Formula  Symmetry  Case  Theory  Remark  Computed band-gap energy [eV]  experiment
Mg3ZnO4  Pm-3m  +1% biaxial strain in the (001) plane  revTPSS  -  2.14  -
rhombohedral Cd3 S3 Se2 Zn2  R3m, rhombohedral  -  LDA  -  0.94  -
In2GaAlP4  Cm  -3.6% biaxial strain in the (100) plane, other dimensions held  HSE06  -  1.72  unstrained Al0.25Ga0.25In0.5P (alloy, F-43m): band gap 2.25 eV (disordered alloy, at direct-indirect crossover composition)
rhombohedral As3 Rh4 Sb1 Se4  R3, rhombohedral  -  DD-r2SCANH+SOC  -  1.18  -
orthorhombic Na2 Rb2 Se4 Ti1  C222, orthorhombic  -  HISS  -  3.31  -
monoclinic Ga2 S4 Zn1  C2/m, monoclinic  -  r2SCANh  -  1.88  -
monoclinic Cu2 In2 Mg1 S5  Cm, monoclinic  -  rev-vdW-DF2  doubtful: the gap is so narrow that the bands may be crossed or inverted  0.11  -
orthorhombic Ag1 Ba1 La1 S3  Cmcm, orthorhombic  +3% [001] uniaxial strain  HSE06  -  2.69  -
tetragonal Ba2 Ca1 Sb2 Sr1  P-4m2, tetragonal  -  r2SCAN-L  -  0.00  -
NbGeSe  P4/nmm  -  r2SCAN+D3(BJ)  -  0.00  -
rhombohedral C2 V2 Zr1  R-3m, rhombohedral  -  HSEsol  -  0.00  -
orthorhombic Ge1 Si1 W2  Cmmm, orthorhombic  constrained to the Ti2SiGe lattice  HSE06  -  0.00  -
PbB2HfS6  R-3  -  PBEsol  -  1.18  -
orthorhombic Au1 O3 Sc1  Cmmm, orthorhombic  -  r2SCANh  -  1.75  -
tetragonal Pd1 Sr2  I4/mmm, tetragonal  -  r2SCAN+SOC  -  0.00  -
orthorhombic Cu1 P1  Cmcm, orthorhombic  constrained to the RuP lattice  HSE06  -  0.00  -